MnRh2Zn6 (C2/m, #12)
functional: r²SCAN
Mn 3d PDOS per atom integrated over occupied states: 5.6
Mn 3d-band center vs. E_F (occupied states): -3.07 eV
Rh 4d PDOS per atom integrated over occupied states: 8.8
Rh 4d-band center vs. E_F (occupied states): -2.44 eV
Zn 3d PDOS per atom integrated over occupied states: 10
Zn 3d-band center vs. E_F (occupied states): -7.65 eV

In2Bi (I4/mmm, #139)
functional: r2SCAN+rVV10
modulus of the bismuth nuclear quadrupole coupling e²Qq/h: 198 MHz
highest NQR transition frequency for Bi: 32.9 MHz

BaScCr2O8 (P-3m1)
functional: r2SCAN+U
mass density: 3.57 g/cm^3

HfZr3C2Sb2 (P3m1)
functional: r²SCAN
real part of the relative permittivity at 633 nm: -5.3
ε_2 at 633 nm: 18

Ta3RuAl2C (Fd-3m, #227)
functional: r²SCAN
optical reflectivity R at 450 nm: 52 %
optical reflectivity R at 550 nm: 54 %
optical reflectivity R at 633 nm: 53 %
optical reflectivity R at 650 nm: 54 %

NaMgInCl6 (P-31c)
functional: r2SCAN+rVV10
splitting of the top two valence bands: 0.00 eV

Tl2ThBr6 (P21/c, #14)
functional: r2SCAN+rVV10 shifted to the HSE06 gap
optical absorption edge at 1 μm⁻¹ (direct transitions only): 4.69 eV
calculated absorption onset relative to the band gap: 0.18 eV
optical absorption edge at 10 μm⁻¹ (direct transitions only): 4.97 eV
α_direct at λ = 589 nm: 0.00 per μm
limiting efficiency of a 0.5-micrometre-thick solar cell based on the direct absorption spectrum: 0.0 %

PdCuSb4 (P21/c, #14)
functional: r²SCAN
DOS at E_F with SOC: 0.48 per eV per atom